Computed values

SiMe3(NHSiMe3) adsorbed on amorphous Si3N4 with 4.3 NH2 and 4.3 NH per nm², undissociated, 0.86 molecules/nm² | r2SCAN+rVV10 (remark: one small patch, and a learned potential made the glass; the surface is metastable, as it has a lower form) | shortest nonbonded distance from N of the adsorbed species to H of the substrate surface 2.43 Å
SiMe3(NMe2) adsorbed on α-cristobalite SiO2(101) with 4.9 Si-CH3 per nm², coverage 0.61 per nm², intact | r2SCAN+rVV10 | shortest nonbonded distance from N of the adsorbed species to H of the substrate surface 2.30 Å
atomic N adsorbed on 4H-SiC(0001), with one OH on each top Si atom, coverage of 1.02 × 10¹⁴ cm⁻² | r2SCAN+rVV10 (remark: an idealized termination; at best metastable, as a reacted form is lower in r2SCAN+rVV10) | shortest nonbonded distance from N of the adsorbed species to H of the substrate surface 2.57 Å
NMe3 adsorbed on diamond(100)-(2×1), with one H on each dimer atom, undissociated, 0.99 molecules/nm² | r2SCAN+rVV10 | shortest nonbonded distance from N of the adsorbed species to H of the substrate surface 2.59 Å